Calculated properties

- Sc3Co4Zn (R-3m): PBEsol formation energy -0.3 eV/atom
- CrPt6Pb (P4/mmm): MACE-MPA-0 (machine-learned potential) volume 16 Å³/atom
- TiTaCo2Al4 (Pmm2), (010) biaxial strain, ε = +0.75%: r2SCAN density of states within about 0.2 eV of the Fermi level 0.366 states/eV per atom, energy relative to the unstrained cell 1.342 meV/atom, mean in-plane stress, positive in tension 2.107 GPa
- Ga2B4N3As3 (Amm2): rVV10 hole mass (harmonic mean over directions) 0.434 m_e